Computed values

gaseous Mn(C7H11)(PMe3)(CO)2 (C7H11 has SMILES C=C(C)[CH-]C(=C)C), from the crystal with space group Pnma, 4 formula units per primitive cell by rev-vdW-DF2 => total dipole moment 3.87 D, mean Mn-C bond length 2.047 angstrom, mean Mn-P bond length 2.215 angstrom
amorphous In-Ga-Zn oxide (In:Ga:Zn = 1:1:2), Ga atom (bonded to 4 O; 3.18 Å from the defect) at an O vacancy holding one H (charge -1; as H on metal; the missing O was bonded to 1 In, 1 Ga and 1 Zn; nearest metals Ga at 1.7 Å, In at 2.2 Å, Zn at 2.4 Å, Zn at 3.1 Å and Zn at 3.2 Å) by HSE06 on r2SCAN geometries (remark: such values missed their lab check; a learned potential made the glass; it may ionize in a larger cell; metals trap two of the electrons, and in HSE06 such forms are almost never as stable as charge +1) => ⁷¹Ga C_Q -15.9 MHz
gaseous Ni(PF3), name: (trifluorophosphine)nickel by G0W0@ωB97X-D3(BJ)//ωB97X-D3(BJ) (remark: not checked against measurements) => binding energy of the occupied level numbered 1 from the HOMO, degenerate sets counted once 7.5 eV, binding energy of the occupied level numbered 2 from the HOMO, degenerate sets counted once 7.6 eV, binding energy of the occupied level numbered 3 from the HOMO, degenerate sets counted once 8.1 eV, binding energy of the occupied level numbered 4 from the HOMO, degenerate sets counted once 13.0 eV, binding energy of the occupied level numbered 5 from the HOMO, degenerate sets counted once 15.3 eV, binding energy of the occupied level numbered 6 from the HOMO, degenerate sets counted once 15.7 eV
reaction Al(CH3CH(CH2)CH3)I2* → Al(CH3CH(CH2)CH3)I* + I* on Al-terminated D023-ZrAl3(110) by rev-vdW-DF2 (remark: this method missed its lab check; no saddle was found on the path; a reactant or product has no intact minimum) => maximum energy along the proposed reaction path, relative to the gas-phase reactant -2.29 eV
β-Ga2O3 [C2/m], Al on Ga's site next to Ti on Ga's site, charge 0, spin 1/2, on the Ga site with 6 O at a mean 2.00 Å and the Ga site with 6 O at a mean 2.00 Å, about C1 symmetry, nucleus: Ti with 6 O at 1.96 to 2.15 Å, part of the defect and with the most spin by r2SCAN on HSE06 geometries (remark: transition-metal guests' couplings missed their lab check; much of the isotropic part may be the PAW potential's error; the orbital term is left out, and may be large; in a test radical the isotropic part was over 25% off the all-electron value) => A_iso(⁴⁷Ti) 18.4 MHz
one lead atom on free-standing monolayer 1H-MoSe2 with one molybdenum vacancy by HSE06+rVV10 on r2SCAN+rVV10 geometries (remark: not checked against measurements; a trap on the path costs more to leave; leaving the opening costs more) => through-sheet diffusion barrier from where the atom lands 0.75 eV
reaction HI* → H* + I* on Si-terminated MnP-type RhSi(011) (axes b < a < c) precovered with 8.8 I per nm², 1.58 nm² cell by RPBE//rev-vdW-DF2 (remark: the layer rearranges into a higher form than its reference, and a lower one may exist; the barrier may be too high, as the path starts above the reactants' lowest state; the barrier may be too low, as DFT didn't follow the whole path) => transition-state energy relative to the separately adsorbed products 0.60 eV
the reaction C6H6* → cyclo[CCHCHCHCHCH]* + H* on Si-terminated Mo3Si(110) precovered with 17.7 Si per nm², 1.35 nm² cell by rev-vdW-DF2 (remark: the search may have missed a lower arrangement of the layer) => transition-state C–H bond length for the bond being broken 1.34 angstrom, magnitude of the imaginary frequency at the transition state in the rigid-slab approximation 788 cm-1, net atomic Bader charges summed over the adsorbate in the transition state -0.49 e, ZPE(TS) − ZPE(reactant state) -0.18 eV
ordered AlSb0.75As0.25 [P-43m], Ni at the Al position (NiAl), an ordered alloy, in the growth that favours it most, with chemical potentials relative to the elements of -0.86 eV for Ni and -0.48 eV for Al by r2SCAN+rVV10 with HSE06 band edges (remark: not converged with the cell's size; not checked against measurements) => energy of formation for net charge +1 with the electron chemical potential at the VBM 2.47 eV
zinc-blende InP [F-43m], Nb on In's site, in its lowest form at each charge by DFT-HSE06 => (+/0) thermodynamic transition level above the valence band edge 0.62 eV, pressure dependence of the (+1/0) level above E_V, d(E_T − E_V)/dP -5 meV/GPa, pressure dependence of the (+1/0) level depth below E_C, d(E_C − E_T)/dP 94 meV/GPa
H-terminated Ge(110) (apart from the reaction site), band of the bend of GeH bonded to three Ge (4 modes per cell) at the reacting site after the step B2H6(g) → BH3* + BH3(g) (at two bonded surface atoms (bare Ge and bare Ge)), 1.4 nm² cell by DFT-PBEsol (remark: the product may have lower forms) => intensity-weighted harmonic frequency ΣI_iω_i/ΣI_i 542 cm-1
reaction Ir(MeCp)(chd)* + O* → Ir(cyclo[C(CH2)CHCHCHCH])(chd)* + OH* on Ir(211) precovered with 7.7 O per nm², 1.82 nm² cell, chd: 1,3-cyclohexadiene by harmonic transition-state theory on RPBE//rev-vdW-DF2 (remark: an adsorbate's ring lies on the surface, and has nearly left its metal; an adsorbed state may be short-lived; the barrier may be too low, as DFT didn't follow the whole path; may be too fast, as any rise to the separated fragments isn't counted) => log10 of the forward rate constant in s⁻¹ at 200 °C, per site at unit coverages 3.1, log10 of the forward rate constant in s⁻¹ at 300 °C, per site at unit coverages 4.7, log10 of the forward rate constant in s⁻¹ at 400 °C, per site at unit coverages 5.8
gas-phase conversion of IrClF5 to IrCl2F4 via protonolysis by HCl with release of HF by r2SCAN-D4//ωB97X-D3(BJ) (remark: the same calculation in ωB97M-V missed its lab check on activation energies; one step's saddle wasn't found in DFT; strong spin-orbit coupling is left out) => ΔH≠ at T = 298 K, quartet spin surface, step 2 of 2, relative to separated reactants 127.2 kJ mol⁻¹
surface reaction Ta(CH3O)4(NH3)(ads) → Ta(CH3OH)(CH3O)3(NH2)(ads) on N-terminated ε-TaN(10-11) by rev-vdW-DF2 => transition-state N–H bond length for the bond being broken 1.47 angstrom, length of the forming O-H bond in the transition state 1.10 angstrom, magnitude of the imaginary frequency at the transition state in the rigid-slab approximation 295 cm-1, net atomic Bader charges summed over the adsorbate in the transition state -0.46 e, ZPE(TS) − ZPE(reactant state) -0.13 eV
reaction Mo(CH2CHCH2)Cp(CO)2* → Mo(CH2CHCH2)(CO)2* + (Cp)* on Mo(110) precovered with 4.6 O per nm², 1.75 nm² cell by rev-vdW-DF2 (remark: this method missed its lab check on clean surfaces' barriers; the barrier may be too high, as the path starts above the reactants' lowest state; any barrier to entering the layer is left out; DFT didn't follow the whole path) => saddle-point energy with respect to the gaseous reactant -2.56 eV
thermally activated ALD of W on tungsten (110) with a WCl5 half-cycle followed by the AlH3(N(CH3)3) half-cycle, doses: 10 Pa for 2 s then 100 Pa for 10 s, with 5 s purges by a mean-field microkinetic model on rev-vdW-DF2 (worse than guessing on published processes) (remark: this model missed its lab check; saturation is unsure, as dense layers rebuild the surface; no growth of W, with solid AlN favoured; that may be false, as this functional puts deposition too far uphill; the co-reactant alone keeps depositing its own metal; a gap in growth may be false, as a full layer can jam in the model) => net growth per cycle (GPC) of W at 100 °C 0.00 atoms/nm²
fluorinated bixbyite Y2O3(111) with 3.1 F/nm², reaction Y* + 3 F* + 3 CH3OH(g) → Y vacancy + Y(OCH3)3(g) + 3 HF(g) at a top Y atom (originally bonded to 3 O and 3 F), 1.94 nm² cell by HSE06-D3(BJ)//r2SCAN+rVV10 (remark: r2SCAN+rVV10 missed its lab check on which materials etch) => overall reaction energy, normalised to the number of atoms removed 10.20 eV
Nb/1T-TiS2 monolayer with one upper-face S monovacancy (one Nb atom, no substrate), at the transition state for passing through by r2SCAN+rVV10 => signed height from the midplane of the layer, positive above -1.32 angstrom, net Bader charge of Nb 1.25 e, Hirshfeld magnetic moment of Nb 0.08 μB, total magnetization 3 μB, d_min(Nb–S) 2.25 angstrom, d_min(Nb–Ti) 2.66 angstrom
RuCp2 adsorbed on bare β-Mo2N(001), coverage 0.69 per nm², intact by r2SCAN+rVV10 (remark: partly dissociated, with a bond stretched by over 18%; the surface is metastable, as it has a lower form) => largest change in carbon-carbon bond length on adsorption 0.089 angstrom
hydroxylated ZrO2 (monoclinic) (-111), 4.5 bridging OH/nm^2, reaction O-Zr(NMe2)3* + OH → O-Zr(NMe2)2(OH)* + NMe2 (ligand's substitution by a radical; following O-H* + Zr(NMe2)4 → O-Zr(NMe2)3* + HNMe2; the grafted Zr is bonded to two O of the surface), 1.33 nm² cell by ωB97M-V//r2SCAN+rVV10 (remark: not checked against measurements) => energy of the separated products relative to the separated reactants -1.80 eV
amorphous In-Ga-Zn oxide (In:Ga:Zn = 3:1:1), O atom (bonded to 3 In and 1 Zn; 2.95 Å from the defect) at an O vacancy holding one H (charge -1; as H on metal; the missing O was bonded to 2 In, 1 Ga and 1 Zn; nearest metals Zn at 2.0 Å, Ga at 2.1 Å, In at 2.3 Å, In at 2.5 Å and In at 3.2 Å) by HSE06 on r2SCAN geometries (remark: such values missed their lab check; a learned potential made the glass; it may ionize in a larger cell; metals trap two of the electrons, and in HSE06 such forms are almost never as stable as charge +1; the sign means little, as η is near 1) => NQCC C_Q for ¹⁷O -2.16 MHz
bare ruthenium (0001) substrate, band of the C-H stretch of CH bonded to two C and two Ru (one mode per cell) at the reacting site before the step C5H5* → C5H4* + H* (earlier: Cp is adsorbed alone), 1.0 nm² cell by DFT-PBEsol (remark: such values missed their lab check in r2SCAN+rVV10) => ω_harm 3017 cm-1
amorphous In-Zn oxide (In:Zn = 2:1), 11 O atoms (those within 4 Å of the defect) at an O vacancy (charge 0; the missing O was bonded to 3 In; nearest metals In at 1.9 Å, In at 2.0 Å, In at 2.5 Å, Zn at 3.0 Å and Zn at 3.1 Å) by DFT-r2SCAN (remark: not checked against measurements; a learned potential made the glass) => site-averaged initial-state O 1s CLBE shift relative to the same sites without the defect 0.06 eV
SiCl* → Cl* + Si* on Rh(100) by harmonic transition-state theory on optB88-vdW//rev-vdW-DF2 (remark: the same calculation in rev-vdW-DF2 missed its lab check on barriers) => log10(k_f/s⁻¹) at 200 °C 4.5, log10(k_f/s⁻¹) at 300 °C 5.9, log10(k_f/s⁻¹) at 400 °C 6.8, lg(k_rev/s⁻¹) at 300 °C, site-normalised, unit coverages 4.5